the first transition state in the aqueous cleavage of the Si-O bond of Si(OH)3-OH by H2PO4⁻ (3 further explicit waters, etchant at 1 mol/L, associative path; at this point: Si-O forms) was studied in B3LYP-D4/C-PCM, where its d(Si–O) for the bond to the leaving group equals 1.661 Å, its absolute value of the imaginary frequency equals 132 cm-1, its length of the partially formed Si-O bond equals 2.177 Å and its angle between the forming bond and the leaving-group bond equals 81 degrees.
solid CB4F6O (SMILES [O+]#C[B-](B(F)F)(B(F)F)B(F)F) (molecular crystal, space group P21/c, 8 formula units per primitive cell) was studied in rev-vdW-DF2 (remark: this method missed its lab check on differences between like compounds), where its zero-point energy contribution to the sublimation enthalpy equals -3.0 kJ mol⁻¹.